First-principles data

Compound & Symmetry & System & Method & Theoretical band gap [eV] \\
\hline
BiSbTe3 & R3m & free-standing 2D crystal, 3 layers & HSE06@PBE & 0.56 \\
BP & - & (110)-oriented slab, about 8 Å thick, with As for the outermost P & PBE+D3 & 0.37 \\